DFT results

PBE+D3(BJ) run on disilicon dinitride oxide [#36], point defect Cl_O, 1/6 substitution finished: net spin magnetisation per cell = 1 μB, max. atomic spin moment m_s = 0.168 μB
PBEsol run on ScInGa4Al6N12 [#1] (remark: doubtful: it relaxed to a cell whose proportions differ from the given one's by over 8%) finished: directionally averaged hole effective mass (harmonic mean) = 0.662 m₀, alloy formation enthalpy from the Cm parent compounds InGa2Al3N6 and ScGa2Al3N6 = -1.729 meV/atom
PBE run on CoNiGe2Si2(11-20) surface [#160], 5.8 Å thick (remark: doubtful: it includes the strain energy of another functional's geometry) finished: specific surface energy = 1.15 J/m²
PBE run on Ca4P2O(100) surface [#139], 6.8 Å thick finished: specific surface energy = 0.96 J/m²
LDA run on indium antimonide(010) surface [#59], 6.1 Å thick finished: WF = 5.12 eV [experimental value: InSb (zinc blende, F-43m): work function = 4.77 eV]
PBEsol run on MgZn2O3 [#8] finished: a-axis lattice constant = 11.76 Å, cell parameter along the b axis = 3.255 Å, c-axis lattice parameter = 7.634 Å, cell angle beta (conventional cell) = 104.1 °
PBEsol run on Si5CGe4 [#44] finished: a-axis lattice constant = 3.739 Å, cell parameter along the b axis = 18.89 Å, c-axis lattice parameter = 5.284 Å, density = 3.941 g cm⁻³, average nearest-neighbor distance ⟨d_NN⟩ = 2.207 Å, separation of the closest pair of atoms = 1.915 Å
PBEsol run on InGa2AlAs4 [Pm] finished: computed gap between the highest occupied and lowest unoccupied levels = 0.173 eV